HSE06 hybrid DFT run on Pt2AuZn6 (C2/m), (010) surface, 5.7 Å film (remark: doubtful) finished: D(E) averaged from about 0.2 eV below to about 0.2 eV above EF = 0.317 states/eV per atom
r2SCAN meta-GGA run on tetragonal Pt3VZn2 (P4/mmm, tetragonal), (110) surface, 7.8 Å thick layer finished: D(E) averaged from about 0.2 eV below to about 0.2 eV above EF = 0.699 states/eV per atom
DFT (PBEsol) run on tetragonal GeSc2 (P4/nmm, tetragonal) finished: D(E) averaged from about 0.2 eV below to about 0.2 eV above EF = 0.804 states/eV per atom
SCAN+rVV10 run on hexagonal Ag3In (P6_3/mmc, hexagonal), (0001) surface, 9.5 Å thick layer finished: D(E) averaged from about 0.2 eV below to about 0.2 eV above EF = 0.343 states/eV per atom
r2SCAN meta-GGA run on tetragonal Bi2Ga (I4/mmm, tetragonal), (100) surface, 9.3 Å thick layer finished: D(E) averaged from about 0.2 eV below to about 0.2 eV above EF = 0.439 states/eV per atom
r2SCAN meta-GGA run on tetragonal ordered CuS0.5Te0.5 (I-42d, tetragonal), (110) surface, 3.9 Å thick layer finished: D(E) averaged from about 0.2 eV below to about 0.2 eV above EF = 0.984 states/eV per atom
SOGGA run on ZrNbAlC (P-6m2) finished: D(E) averaged from about 0.2 eV below to about 0.2 eV above EF = 0.387 states/eV per atom
DFT (PBEsol) run on tetragonal AgAuSc (I4mm, tetragonal), (110) surface, 7.4 Å thick layer finished: D(E) averaged from about 0.2 eV below to about 0.2 eV above EF = 0.719 states/eV per atom
r2SCAN meta-GGA run on WPtNi (I4mm), (110) surface, 7.7 Å film finished: D(E) averaged from about 0.2 eV below to about 0.2 eV above EF = 0.946 states/eV per atom
DFT-LDA run on tetragonal Rh2YZn4 (P4_2/mnm, tetragonal), (001) surface, 10.3 Å thick layer finished: D(E) averaged from about 0.2 eV below to about 0.2 eV above EF = 0.442 states/eV per atom
DFT-LDA run on tetragonal GaNTi3 (P4/mbm, tetragonal), (100) surface, 11.3 Å thick layer finished: D(E) averaged from about 0.2 eV below to about 0.2 eV above EF = 0.990 states/eV per atom
HSE06 hybrid DFT run on monoclinic In3Mg8 (C2/m, monoclinic), (110) surface, 8.1 Å thick layer finished: D(E) averaged from about 0.2 eV below to about 0.2 eV above EF = 0.382 states/eV per atom
r2SCAN+rVV10+SOC run on Rh5Cu (P4/mmm), (110) surface, 5.7 Å film finished: D(E) averaged from about 0.2 eV below to about 0.2 eV above EF = 1.661 states/eV per atom
r2SCAN meta-GGA run on La3Zn2Sn2 (Immm), (010) surface, 9.0 Å film finished: D(E) averaged from about 0.2 eV below to about 0.2 eV above EF = 0.915 states/eV per atom
r2SCAN meta-GGA run on CaPtAl (P-62m), (10-10) surface, 5.9 Å film (remark: doubtful) finished: D(E) averaged from about 0.2 eV below to about 0.2 eV above EF = 0.280 states/eV per atom
GAM run on hexagonal AlC2STi4 (P-6m2, hexagonal), (11-20) surface, 4.7 Å thick layer finished: D(E) averaged from about 0.2 eV below to about 0.2 eV above EF = 0.710 states/eV per atom
r2SCAN+SOC run on orthorhombic Mo8NbW3 (Cmmm, orthorhombic), (010) surface, 9.4 Å thick layer finished: D(E) averaged from about 0.2 eV below to about 0.2 eV above EF = 0.675 states/eV per atom
rVV10 run on Ca3RhCu (Pmmn), (001) surface, 6.5 Å film (remark: doubtful) finished: D(E) averaged from about 0.2 eV below to about 0.2 eV above EF = 0.335 states/eV per atom
r2SCAN meta-GGA run on rhombohedral Al2PtSr (R-3m, rhombohedral) finished: D(E) averaged from about 0.2 eV below to about 0.2 eV above EF = 0.688 states/eV per atom, avg. Fermi velocity vF = 4.103 10⁵ m/s
HSE06 hybrid DFT run on TbAg2Si2 (I4/mmm) finished: D(E) averaged from about 0.2 eV below to about 0.2 eV above EF = 0.168 states/eV per atom, spin polarisation of the electronic states near the Fermi level = -0.25 %, largest atomic spin magnetic moment = 6.078 Bohr magnetons
DFT (PBEsol) run on tetragonal GaHfTiZn (I-4m2, tetragonal), (100) surface, 6.2 Å thick layer finished: D(E) averaged from about 0.2 eV below to about 0.2 eV above EF = 1.216 states/eV per atom
r2SCAN+SOC run on hexagonal ordered Mg2IrGe0.5Si0.5 (P-6m2, hexagonal), (11-20) surface, 10.5 Å thick layer finished: D(E) averaged from about 0.2 eV below to about 0.2 eV above EF = 0.421 states/eV per atom
HSE06 hybrid DFT run on Ti2InN, (11-20) film, about 9 Å thick (on the ordered crystal's own axes), with Sc for the outermost In finished: D(E) averaged from about 0.2 eV below to about 0.2 eV above EF = 0.351 states/eV per atom, spin polarisation of the electronic states near the Fermi level = 8.64 %, largest atomic spin magnetic moment = 0.692 Bohr magnetons
r2SCAN meta-GGA run on V3Mn (Fm-3m) finished: D(E) averaged from about 0.2 eV below to about 0.2 eV above EF = 1.023 states/eV per atom, avg. Fermi velocity vF = 4.060 10⁵ m/s